First-principles data

| Compound | System | Theory | Remark | Result |
|---|---|---|---|---|
| aqueous Ge(SiH$_{3}$)F$_{2}$-SiH$_{3}$ + OH⁻ reaction (Ge–Si cleavage, SiGe cluster model) | with 3 extra explicit water molecules and 1 M etchant, via an associative route | ωB97M-V/C-PCM//B3LYP-D4 | this method missed its lab check; the change with temperature is unreliable; ωB97M-V's barriers for Ge and SiGe are far above those from measured etch rates | log10 of the Eyring rate per bond in s⁻¹ (80 °C, 1 mol/L of etchant) -4.4 |
| HCl attack on a Ge(OH)$_{2}$F-OGe(OH)$_{3}$ cluster representing GeO$_{2}$ with Ge–O bond rupture in aqueous medium | extra explicit H2O: 3, etchant: 1 mol/L, preassociated, mechanism: associative | r2SCAN-D4/SMD//B3LYP-D4 | this method missed its lab check; the change with temperature is unreliable | log10 of the Eyring rate per bond in s⁻¹ (80 °C, 1 mol/L of preassociated etchant) 7.2 |
| aqueous SiH(SiH$_{3}$)$_{2}$-GeH$_{3}$ + OH⁻ reaction (Si–Ge cleavage, SiGe cluster model) | with 3 extra explicit water molecules and 1 M etchant, via an associative route | PBE0-D3(BJ)/SMD//B3LYP-D4 | this method missed its lab check; the change with temperature is unreliable; ωB97M-V's barriers for Ge and SiGe are far above those from measured etch rates | log10 of the Eyring rate per bond in s⁻¹ (80 °C, 1 mol/L of etchant) 2.1 |
| aqueous reaction Si(OH)$_{3}$-OH + HF (Si-O bond cleavage) | with 2 extra explicit water molecules and 1 M etchant, via an associative route | ωB97M-V/C-PCM//B3LYP-D4 | this method missed its lab check; the change with temperature is unreliable | log10 of the Eyring rate per bond in s⁻¹ (80 °C, 1 mol/L of etchant) -0.1 |
| aqueous cleavage of the Si-H bond of Si(OSiH3)(SiH3)(OH)-H (a cluster model of silicon with oxygen) by OH⁻ | with 3 extra explicit water molecules and 1 M etchant, via an associative route | PBE0-D3(BJ)/SMD//B3LYP-D4 | this method missed its lab check; the change with temperature is unreliable | log10 of the Eyring rate per bond in s⁻¹ (80 °C, 1 mol/L of etchant) 6.2 |
| aqueous-phase reaction of F⁻ with SiH$_{3}$–OSiH$_{3}$ (HSQ cluster model) that breaks the Si–O bond | with 3 extra explicit water molecules and 1 M etchant, via an associative route | DLPNO-CCSD(T)/CBS//B3LYP-D4 plus ωB97M-V/SMD solvation | this method missed its lab check; the change with temperature is unreliable; rough, as its top isn't a saddle | log10 of the Eyring rate per bond in s⁻¹ (80 °C, 1 mol/L of etchant) 1.1 |
| HF attack on a Si(OH)$_{3}$-OSiH$_{3}$ cluster representing SiO$_{2}$ with Si–O bond rupture in aqueous medium | no further explicit waters, etchant at 1 mol/L, associative path | LC-ωPBE-D3(BJ)/SMD//B3LYP-D4 | this method missed its lab check; the change with temperature is unreliable | log10 of the Eyring rate per bond in s⁻¹ (80 °C, 1 mol/L of etchant) -2.7 |
| aqueous oxidation of the Si-Si bond of SiH2-SiH2 in the ring SiH2(SiH2)3 (a cluster model of amorphous silicon) by H2O2 | 3 extra explicit waters, c(etchant) = 1 mol/L, oxidation in one step | ωB97M-V/C-PCM//B3LYP-D4 | this method missed its lab check; the change with temperature is unreliable | log10 of the Eyring rate per bond in s⁻¹ (80 °C, 1 mol/L of etchant) -7.1 |
| Si-Si bond cleavage in Si(SiH$_{3}$)$_{2}$(OH)-SiH$_{3}$ (a cluster model of silicon) by F⁻ in aqueous solution | no further explicit waters, etchant at 1 mol/L, associative path | DLPNO-CCSD(T)/CBS//B3LYP-D4 plus ωB97M-V/SMD solvation | this method missed its lab check; the change with temperature is unreliable; with so few waters the separated reactants lie too high, so the etchant seems too reactive | log10 of the Eyring rate per bond in s⁻¹ (80 °C, 1 mol/L of etchant) 8.7 |
| HF attack on a Si(OSiH$_{3}$)(OH)$_{2}$-OSiH$_{3}$ cluster representing SiO$_{2}$ with Si–O bond rupture in aqueous medium | 1 further explicit water, etchant at 1 mol/L, associative path | ωB97M-V/C-PCM//B3LYP-D4 | this method missed its lab check; the change with temperature is unreliable | log10 of the Eyring rate per bond in s⁻¹ (80 °C, 1 mol/L of etchant) -1.3 |
| Ge–H oxidation in GeH(SiH$_{3}$)(OH)–H (SiGe cluster model) by H$_{2}$O$_{2}$(aq) | 3 extra explicit waters, c(etchant) = 1 mol/L, oxidation in one step | PBE0-D3(BJ)/SMD//B3LYP-D4 | this method missed its lab check; the change with temperature is unreliable; B3LYP-D4 and ωB97M-V disagree, so the saddle may be misplaced; ωB97M-V's barriers for Ge and SiGe are far above those from measured etch rates | log10 of the Eyring rate per bond in s⁻¹ (80 °C, 1 mol/L of etchant) -7.3 |
| the aqueous oxidation of the Ge-H bond of Ge(SiH3)3-H (a cluster model of SiGe) by H2O2 | 3 further explicit waters, etchant at 1 mol/L, one-step oxidation | ωB97M-V/C-PCM//B3LYP-D4 | this method missed its lab check; the change with temperature is unreliable; B3LYP-D4 and ωB97M-V disagree, so the saddle may be misplaced; probably too high, as this functional overestimates saddles with a long O-O bond; ωB97M-V's barriers for Ge and SiGe are far above those from measured etch rates | log10 of the Eyring rate per bond in s⁻¹ (80 °C, 1 mol/L of etchant) -13.2 |
| acid attack by H$_{3}$O⁺ on the phosphosilicate glass (PSG) model cluster PO(OH)$_{2}$-OPO(OH)$_{2}$ in water with hydrolysis of the P–O bond | with 3 extra explicit water molecules and 1 M etchant, via an associative route | PBE0-D3(BJ)/SMD//B3LYP-D4 | this method missed its lab check; the change with temperature is unreliable; probably too high, as the hydronium must stay beside the bond | log10 of the Eyring rate per bond in s⁻¹ (80 °C, 1 mol/L of etchant) -0.5; log10 of the Eyring rate per bond in s⁻¹ (160 °C, 1 mol/L of etchant) 0.9 |
| the aqueous cleavage of the B-O bond of [BF(OH)2-OH]⁻ by HF | 3 further explicit waters, etchant at 1 mol/L, dissociative path | r2SCAN-D4/SMD//B3LYP-D4 | this method missed its lab check; the change with temperature is unreliable | log10 of the Eyring rate per bond in s⁻¹ (80 °C, 1 mol/L of etchant) 7.8 |
| aqueous reaction of water with the Y$_{2}$O$_{3}$ model cluster Y(OH)$_{2}$(H$_{2}$O)-OY(OH)$_{2}$(H$_{2}$O) that breaks the Y–O bond | hydrolyzed in pure water, 3 more waters included explicitly | ωB97M-V/C-PCM//B3LYP-D4 | this method missed its lab check; the change with temperature is unreliable; rough, as its top isn't a saddle; the metal has fewer neighbors than in many solids, so may react far more easily than its film; the metal may hold too few waters; ωB97M-V's barriers on metals are below measured ones; forms with a further bridge, which can be much lower, were left out | log10 of the Eyring rate per bond in s⁻¹ (80 °C, in pure water) 6.3; log10 of the Eyring rate per bond in s⁻¹ (160 °C, in pure water) 7.5 |
| the aqueous oxidation of the Ge-H bond of GeH2(SiH3)-H (a cluster model of SiGe) by HO2⁻ | 3 further explicit waters, etchant at 1 mol/L, one-step oxidation | DLPNO-CCSD(T)/CBS//B3LYP-D4 plus ωB97M-V/SMD solvation | this method missed its lab check; the change with temperature is unreliable; B3LYP-D4 and ωB97M-V disagree, so the saddle may be misplaced; ωB97M-V's barriers for Ge and SiGe are far above those from measured etch rates | log10 of the Eyring rate per bond in s⁻¹ (80 °C, 1 mol/L of etchant) -5.0 |